Computed values

Substitutional Al on the Mo site (next to 4 Se and 2 Te) in a sheet of VMo2Se5Te (1-in-6 replacement) was studied in r²SCAN, where its cell length a equals 3.345 angstrom, its lattice constant b equals 17.77 angstrom, its out-of-plane distance between the outermost atoms equals 3.913 angstrom, its ⟨dNN⟩ (dopant site, 6-fold coordination) equals 2.691 angstrom and its relative variation of the area per atom equals 0.834 %.
ScNb2B6 (P-31m) was studied in r²SCAN, where its cell length a equals 5.372 angstrom and its c-axis lattice parameter equals 3.368 angstrom.
Within r²SCAN, substitutional Ge on the In site in wurtzite indium arsenide (1-in-18 replacement) is found to have a cell length a of 4.316 angstrom, a c-axis lattice parameter of 7.040 angstrom, a ⟨dNN⟩ (dopant site, 4-fold coordination) of 2.533 angstrom and a volume change per atom of -0.279 %.
Within r2SCAN+rVV10, substitutional In on the Ge site in rhombohedral GeAs2Te4 (R-3m) (1-in-4 replacement) is found to have a cell length a of 4.110 angstrom, a c-axis lattice parameter of 39.98 angstrom, a ⟨dNN⟩ (dopant site, 6-fold coordination) of 2.997 angstrom and a volume change per atom of 0.344 %.
Substitutional As on the Se site (site 2 of 3) in trigonal ordered MoS0.5Se1.5 (P3m1) (8.33% As doping) was studied in r2SCAN+D3(BJ), where its cell length a equals 3.277 angstrom, its c-axis lattice parameter equals 12.64 angstrom, its ⟨dNN⟩ (dopant site, 3-fold coordination) equals 2.507 angstrom and its volume change per atom equals -0.917 %.
Within r²SCAN, In3Al4P6As (Cm) is found to have a cell length a of 13.31 angstrom, a lattice constant b of 4.019 angstrom and a c-axis lattice parameter of 12.08 angstrom.
Within rVV10, substitutional P on the S site (next to 1 Cr and 2 Sb) in triclinic Sb2CrS6 (P-1) (1-in-24 replacement) is found to have a cell length a of 3.660 angstrom, a lattice constant b of 7.211 angstrom, a c-axis lattice parameter of 8.021 angstrom, a ⟨dNN⟩ (dopant site, 3-fold coordination) of 2.547 angstrom and a volume change per atom of -0.135 %.
Within r²SCAN, substitutional Ga on the Ge site (site 1 of 3) in triclinic CaGe2O5 (P-1) (1-in-8 replacement) is found to have a cell length a of 5.452 angstrom, a lattice constant b of 5.543 angstrom, a c-axis lattice parameter of 6.966 angstrom, a ⟨dNN⟩ (dopant site, 6-fold coordination) of 1.969 angstrom and a volume change per atom of 1.577 %.